DFT results

Cu2InGaO4 [C2/m] | MACE-MPA-0 (machine-learned potential) | softest optical mode frequency at q = 0 (negative if unstable) 83.61 cm-1
tetragonal LaC2 [I4/mmm], uniaxial strain ∥ [001]: +1.6%, transverse dimensions constant | DFT-PBEsol | softest optical mode frequency at q = 0 (negative if unstable) 293.3 cm-1
TaSi4C5 [R3m] | PET-OMat-S (machine-learned potential) | softest optical mode frequency at q = 0 (negative if unstable) 78.48 cm-1
MgZn4O5 [R3m] | MACE-MPA-0+D3(BJ) (machine-learned potential) | softest optical mode frequency at q = 0 (negative if unstable) 57.43 cm-1
CoAl3 [Pm-3m], uniaxially strained by -1.2% along [111] | SevenNet-l3i5 (machine-learned potential) | softest optical mode frequency at q = 0 (negative if unstable) 138.3 cm-1
Ge3Si5 [Amm2], uniaxially strained by -0.8% along [010] | SevenNet-l3i5 (machine-learned potential) | softest optical mode frequency at q = 0 (negative if unstable) 91.63 cm-1
WPCl, atomically thin sheet | PET-OMat-S (machine-learned potential) | softest optical mode frequency at q = 0 (negative if unstable) 187.6 cm-1
CaH2O2, atomically thin sheet, strained +3% along both in-plane axes | DFT-PBE | softest optical mode frequency at q = 0 (negative if unstable) 219.2 cm-1
K3Sb [Fm-3m], P = 2 GPa | DFT (LDA) | softest optical mode frequency at q = 0 (negative if unstable) 83.64 cm-1
LaAl6 [Pm-3m] | WC | softest optical mode frequency at q = 0 (negative if unstable) -95.22 cm-1
LaAu [Cmcm], P = 2 GPa | WC | softest optical mode frequency at q = 0 (negative if unstable) 68.30 cm-1
Mn2FeCo [Pmmm] | MEAM (force field) (remark: doubtful: it relaxed to a cell whose proportions differ from the given one's by over 8%) | softest optical mode frequency at q = 0 (negative if unstable) 84.70 cm-1
MnFeNi [P3m1] | PET-OMat-S (machine-learned potential) | softest optical mode frequency at q = 0 (negative if unstable) 122.4 cm-1
Rb2SnPbI6 [P4/mmm] | PET-MAD-S 1.6 (machine-learned potential) | softest optical mode frequency at q = 0 (negative if unstable) -30.42 cm-1
K2TaSbO6 [P4/mmm] | MACE-MPA-0 (machine-learned potential) | softest optical mode frequency at q = 0 (negative if unstable) 53.70 cm-1
Ti3TaCo12 [R-3m] | MACE-MPA-0 (machine-learned potential) | softest optical mode frequency at q = 0 (negative if unstable) 84.74 cm-1